Computed values

| Crystal | Symmetry | Case | Functional | Result |
|---|---|---|---|---|
| C₂₆H₁₀F₄S₄ | P2₁/c | at p = 1.5 GPa | r²SCAN+D3(BJ) | lattice constant a 3.635 Å; unit cell dimension b 12.10 Å; c-axis length 20.98 Å; ρ_calc 1.922 g/cm³; average nearest-neighbor distance 1.269 Å; shortest S nearest-neighbour distance 1.702 Å |
| MnCrAs₂ | Pmn2₁ | biaxially strained by +1% in the (100) plane | MACE-MPA-0 (machine-learned potential) | E(ε) − E(0) 1.341 meV per atom; mean in-plane normal stress in the tension-positive convention 1.390 GPa |
| Au₃TeO₃F₃ | R3 | at the lattice parameters of Ag₃TeO₃F₃ | r2SCAN | average nearest-neighbor distance 2.028 Å; Au-site bond distance averaged over the first neighbor shell 2.469 Å |
| ZrCo2Al | P4/mmm | P4/mmm order with 33% unlike pairs | EAM (force field) | volume per atom 15 Å³ per atom |
| Li4H16PN3C4O12 | P1 | - | HISS | calculated lowest direct bandgap 8.200 eV |
| MnNa₂TeO₆ | R3 | antiferromagnetic order between adjacent (10-10) planes | HSE06 | calculated bandgap energy 4.2 eV |
| Cu₂MoZr₅ | I4/mmm | - | MACE-MPA-0 (machine-learned potential) | lowest optical phonon frequency at Γ (imaginary shown as negative) 34.87 1/cm |
| Sb4SSe5 | C2/m | - | PET-OMat-S (machine-learned potential) | volume per atom 30 Å³ per atom |
| Ti2P2O9 | P21/c | +1.6% uniaxial strain along [010] | HSE06 | lattice constant a 5.165 Å; unit cell dimension b 11.32 Å; c-axis length 14.41 Å; ρ_calc 2.463 g/cm³; average nearest-neighbor distance 1.584 Å; shortest Ti nearest-neighbour distance 1.705 Å |
| MoFeCoGe | F-43m | - | r²SCAN+rVV10 | volume per atom 12 Å³ per atom |
| PtCoBr₆ | C2/m | antiferromagnetic order between adjacent (110) planes | rVV10 | maximum spin magnetic moment on a single atom 2.421 μ_B; ΔE vs. the FM-initialized calculation -7.60 meV per Co atom |
| TlInF₆ | P3 | - | B1WC | calculated bandgap energy 4.1 eV |